Simulation summary

Formula, Space group, Case, Functional, Remark, Result
a-SiCN:H with 21 at.% H (modeled as Si46N32C26H28), -, "reaction Si-H + HCl → Si-Cl + H2 of one molecule with one Si-H bond, at one 1.49 Å bond picked for a low transition state and for a low product, with the attacked Si bonded to 1 H, 2 N and 1 C, and the leaving H to 1 Si", rev-vdW-DF2 on r2SCAN+rVV10 geometries, not checked against measurements; the glass is a bond-switching model; this glass's gap and easiest reactions may be those of defects, pre-reaction complex (PRC) formation energy from the free gas molecule and the empty glass host -0.18 eV
an O vacancy near the interface of Al2O3 on Si(001), -, "6.7 Å into the amorphous Al2O3 from interface 2, the lower (001) face of Si against Al2O3, at a site bonded to 3 Al", r2SCAN, one site in one model; a lower structure may be missing; the same calculation in HSE06 missed its lab check, defect level (+2/+1) above EV of silicon 0.46 eV
aqueous cleavage of the Si-O bond of Si(OH)3-OH by water (helped by acetic acid), -, "3 further explicit waters, etchant at 1 mol/L, associative path", LC-ωPBE-D3(BJ)/SMD//B3LYP-D4, this method missed its lab check, maximum Gibbs energy rise from the reactants or any minimum to a later transition state at 25 °C 66.9 kJ/mol; log10(k_Eyring/s⁻¹) per bond at 25 °C with 1 mol/L etchant 1.1
ZrSiO4, I41/amd, "La on Zr's site next to Y on Zr's site, in its lowest form at each charge", DD-r2SCAN, not checked against measurements, V_rel (q = 0) 26.8 Å3
a-Ga-Zn-O (cation ratio Ga:Zn = 2:1), -, "O atom (bonded to 3 Ga; 3.50 Å from the defect) at an O vacancy (charge 0; the missing O was bonded to 2 Ga and 2 Zn; nearest metals Zn at 2.1 Å, Ga at 2.2 Å, Ga at 2.2 Å, Zn at 2.3 Å and Ga at 3.5 Å)", r2SCAN, not checked against measurements; a learned potential made the glass; with the core hole its sign may differ, initial-state O 1s core-level binding energy shift relative to the O average in the defect-free film 0.20 eV; initial-state oxygen 1s core-electron binding energy minus that of the same atom without the defect -0.21 eV
pristine Cu(111), -, "Cl atom (bonded to Al, and to Cu of the surface; Cl-Al 2.17 Å, Cl-surface Cu 2.56 Å; one of 2 alike) of intact adsorbed Al2Cl6, coverage 1.14 per nm²", RPBE ΔSCF on r2SCAN+rVV10 geometries, "its lab check passed, but had no case like this; partly dissociated, with a bond stretched by over 18%; at best metastable, as a reacted form is lower", "Cl 2p3/2 BE (vs. EF, one-point calibration to experiment) 199.22 eV"
H3PO4-mediated Sn–O bond scission in the SnO2 model cluster Sn(OH)3-OSn(OH)3 in water, -, "3 further explicit waters, etchant at 1 mol/L, a path on which the metal first binds the new group", ωB97M-V/SMD//B3LYP-D4, "this method missed its lab check; the vibrations don't confirm a saddle; includes the metal's uptake of water; the metal may hold too few waters; forms with a further bridge, which can be much lower, were left out", ΔG at 25 °C from the separated reactants to the first transition state (Sn–O bond formation with hydrogen transfer) -67.4 kJ/mol
hydroxylated bixbyite Y2O3(111) (3.1 bridging OH per nm²) with adsorbed AsH3, -, "coverage 0.52 per nm², intact", ωB97M-V//r2SCAN+rVV10, not checked against measurements, Ead (negative values indicate attraction to the surface) -0.47 eV